* bare (0001) β-Si₃N₄, Cl atom (bonded to Ta, and to Si of the surface; Cl-Ta 2.45 Å, Cl-surface Si 2.24 Å; one of 2 alike) of intact adsorbed TaCl5, 0.67 nm⁻² coverage: r²SCAN ΔSCF on r²SCAN+rVV10 geometries (remark: not checked against measurements; the surface is metastable, as it has a lower form; partly dissociated, with a bond stretched by over 18%) core-level Cl 2p3/2 binding-energy shift (relative to Cl bonded to Ta in gaseous TaCl5, a mean over 5 such atoms) 0.05 eV, initial-state part of the Cl 2p3/2 shift (relative to Cl bonded to Ta in gaseous TaCl5, a mean over 5 such atoms) 1.28 eV, final-state (screening) part of the Cl 2p3/2 shift (relative to Cl bonded to Ta in gaseous TaCl5, a mean over 5 such atoms) -1.23 eV
* amorphous InGaZnO4 of low density (5.24 g/cm³), O atom (neighbours Ga at 1.78 Å (which has 4 O), Ga at 1.89 Å (4 O), Zn at 1.93 Å (4 O); 3.51 Å from the defect) at an O vacancy with one H 4.2 Å away (charge -1; as H on metal; the missing O was bonded to 2 In and 1 Zn; the metals nearest to the vacant site are In at 1.6 Å, In at 1.8 Å, Zn at 2.2 Å, Zn at 2.6 Å and In at 3.4 Å): r2SCAN (remark: such values missed their lab check; a learned potential made the glass; metals trap two of the electrons, and in HSE06 such forms are almost never as stable as charge +1) quadrupole coupling C_Q of ¹⁷O 5.18 MHz, field-gradient asymmetry η 0.46
* clean (2 × 1) Si(001) surface, band of the Si-Ge stretch of GeH3 bonded to Si (mixed with the motion of the slab's own bonds; one mode per cell) at the reacting site after the step GeH4(g) → GeH3* + H* (at the two atoms of one dimer (bare Si and bare Sn)), cell covering 2.4 square nanometres: PBEsol (remark: the product may have lower forms) mean length of the stretching bonds 2.376 Å
* initially clean Cu(111) with 1.5 O atoms added per nm², recoil ejection of O from the surface, outermost surface O, 3-fold coordinated to Cu, kicked straight out along the normal, lateral cell area 0.66 nm², 0 K: r2SCAN mean length of its O-Cu bonds to the surface (before the kick) 1.88 Å, Bader charge of the kicked O (before the kick) -0.99 e, mean Bader charge of the Cu bonded to it (before the kick) 0.25 e
* reaction Al(CH3CH(CH2)CH3)3* → Al(CH3CH(CH2)CH3)2* + CH3CH(CH2)CH3* on Al/Ni-terminated NiAl(110) precovered with 1.2 acac per nm², 1.64 nm² cell, acac: acetylacetonate: harmonic transition-state theory on r²SCAN+rVV10//rev-vdW-DF2 (remark: the same calculation in rev-vdW-DF2 missed its lab check on clean surfaces' barriers; the saddle has no imaginary mode on a rigid slab; may be too fast, as any rise to the separated fragments isn't counted) log10 of the forward rate constant in s⁻¹ (200 °C) 10.5, log10 of the forward rate constant in s⁻¹ (300 °C) 10.9, log10 of the forward rate constant in s⁻¹ (400 °C) 11.2, log10 of the reaction probability per collision from the gas (300 °C, if the layer doesn't block it) 0.0
* hydroxylated α-Al₂O₃(0001) surface bearing 5.1 terminal OH and 5.1 bridging OH per nm², reaction O-H* + MgCp2 → O-Mg(C5H5)* + CpH (first ligand exchange), calculated in a cell of 1.37 square nanometers: HSE06-D3(BJ)//r²SCAN+rVV10 (remark: r2SCAN+rVV10 missed its lab check on barriers; other bonds change too; the path ends above the lowest product, and the step's own rise may be far lower) overall barrier (largest rise from any state to a later one, desorption included) 0.80 eV
* bare Ta(110), ordered monolayer of the carboxylic acid C13H10O2 (R-COOH → RCOO* + ½ H2, R = biphenyl-4-yl), 4.35 molecules per nm², 2 per cell: r²SCAN+rVV10 on rev-vdW-DF2 geometries (remark: not checked against measurements; a carboxylate has bent over, and binds through its carbon too) reaction energy per molecule (from the uncoated surface and the gas, negative if favourable) -4.36 eV
* HZO (Pc), Sb replacing Hf (Sb_Hf), polar orthorhombic phase, Hf and Zr in alternate (001) planes, charge 0, spin 1/2, about C1 symmetry, nucleus: Sb with 6 O at 2.02 to 2.33 Å, part of the defect and with the most spin: HSE06 (remark: this charge is never the stable one) quadrupole coupling eQVzz/h of ¹²¹Sb -85.8 MHz, field-gradient asymmetry η 0.88, net spin on the atom (in its Voronoi cell) 0.338 electrons, net s spin on the atom (in its PAW sphere) 0.352 electrons, net p spin on the atom (in its PAW sphere) 0.040 electrons, net d spin on the atom (in its PAW sphere) -0.002 electrons
* (111) face of bare platinum, ordered monolayer of the phosphonic acid C12H24F3O3P (R-PO(OH)2 → RPO3H* + ½ H2, R = 12,12,12-trifluorododecyl), molecules packed at 4.28 per nm², 2 to a cell: optB88-vdW on rev-vdW-DF2 geometries (remark: not checked against measurements) reaction energy per molecule (from the uncoated surface and the gas, negative if favourable) -2.32 eV
* ZnF2(110), ligand transfer F* + SnCl4 → Cl* + SnFCl3, which hands Cl to a top Zn atom (originally bonded to 5 F), 1.65 nm² cell: ωB97M-V//r²SCAN+rVV10 (remark: not checked against measurements; the product has a lower form) reaction energy (from the separated reactants to the separated products) 0.59 eV, desorption energy of the gaseous product 2.29 eV
* molybdenum (Im3̄m), As randomly substituted for Mo, defect-to-lattice-site ratio 3.0:100, frozen ions, orientationally averaged: r²SCAN + Kubo-Greenwood on PBEsol geometries residual resistivity 24.5 μΩ cm, residual resistivity per defect concentration 8.2 μΩ cm per % of sites
* monoclinic-phase HfO₂(001) capacitor with TaN(001) electrodes, Hf atom (bonded to 4 O at 1.97 to 2.20 Å and 1 C at 2.19 Å; bonded to the added C; 2.9 Å into the monoclinic HfO2(001) from the electrode's outer plane) at C on O's site (2.2 Å into the monoclinic HfO2(001) from the electrode's outer plane) in a stack: PBEsol ΔSCF on r²SCAN geometries (remark: atoms' shifts narrowly missed their lab check; one small model of the interface; the stack has a lower, rebuilt form; a final state screened by an electron from the metal, up to 1 eV under the poorly screened one; the oxide's binding energies are probably too high) difference of the Hf 4f binding energy from that of gaseous HfF4 (the solid's counted from the Fermi level, and the gas's from the vacuum level) -9.22 eV
* amorphous 5:1:3 indium-gallium-zinc oxide, O atom (bonded to 3 In at 2.03 to 2.26 Å), defect-free quenched configuration #5: LAK on r²SCAN geometries (remark: such values missed their lab check; a learned potential made the glass) quadrupole coupling C_Q of ¹⁷O 3.71 MHz
* tantalum disilicide (P6₂22), H interstitial migration, ∥ (001) plane, direction of lowest diffusivity, no quantum tunneling: RPBE + harmonic transition-state theory on rescaled r²SCAN geometries and vibrations (remark: not checked against measurements) log10 of the diffusivity in m²/s (100 °C) -12.5, log10 of the diffusivity in m²/s (400 °C) -9.8, log10 of the diffusivity in m²/s (800 °C) -8.5, activation energy of diffusion (Arrhenius slope at 400 °C) 0.45 eV, log10 of the diffusion prefactor D0 in m²/s (400 °C) -6.4
* clean (111) surface of rhodium, band of the antisymmetric Rh-N stretch of NH bonded to N and two Rh (one mode per cell) at the reacting site after the step N2H4 → NHNH2* + H* (N2H4 dissociates at a bond to H), cell covering 1.0 square nanometres: r²SCAN+rVV10 (remark: such values missed their lab check in r2SCAN+rVV10; the product may have lower forms) harmonic wavenumber 376 cm-1, harmonic wavenumber with D in place of H 334 cm-1
* Cl-adsorbed RuAl(110) (θ = 16.0 Cl/nm², initially adsorbate-free surface), removal of one surface atom as Ru(g), simulation cell with a 1.00 nm² cross-section parallel to the surface: r²SCAN+rVV10 (remark: not checked against measurements; a rebuilt layer, which a real surface needn't reach; an upper bound; r2SCAN+rVV10's magnetism here may be an artefact) removal energy (at the easiest site found, with any ligands taken from the surface) 7.27 eV